Calculated properties

We ran r2SCAN on ordered Ta0.75Nb0.25Ga (Cm, #8) and found that its mean nearest-neighbour (NN) distance of niobium for a coordination number of 11 is 2.891 Å and its mean nearest-neighbour (NN) distance of tantalum for a coordination number of 11 is 2.890 Å.